First-principles data

| formula | space group | system | functional | mean NN distance [Å] | geometric slab thickness excluding atomic radii [Å] | min. internuclear distance [Å] |
|---|---|---|---|---|---|---|
| Co | R-3m | (0001) surface, film 14.7 angstroms in thickness | r²SCAN | 2.308 | 13.51 | 2.239 |